Computed values

crystal	symmetry	functional	result
dipotassium hexafluororhenate	P-3m1	r2SCAN	mean on site force constant (K) 32 N/m; mean on site force constant (Re) 704 N/m; mean on site force constant (F) 132 N/m
BaFeB2O6	P-1	r²SCAN+U	mean on site force constant (Ba) 85 N/m; mean on site force constant (Fe) 313 N/m; mean on site force constant (B) 555 N/m; mean on site force constant (O) 292 N/m
Fe3Mg4Ca4H22	P-43m	r2SCAN	mean on site force constant (Ca) 98 N/m; mean on site force constant (Mg) 106 N/m; mean on site force constant (Fe) 494 N/m; mean on site force constant (H) 86 N/m
dilithium cyanamide	I4/mmm	r2SCAN	mean on site force constant (Li) 74 N/m; mean on site force constant (C) 888 N/m; mean on site force constant (N) 505 N/m